Computed values

α-cristobalite SiO2(101) with 4.9 single silanols per nm², band of the antisymmetric deformation of CH3 bonded to N (12 modes per cell) at the reacting site after the step O-H* + Mo(NMe2)4 → O-Mo(NMe2)3* + HNMe2, 1.6 nm² cell by r²SCAN+rVV10 (remark: not checked against measurements; the product may have lower forms) → infrared band strength per cell for out-of-plane polarisation 25 km/mol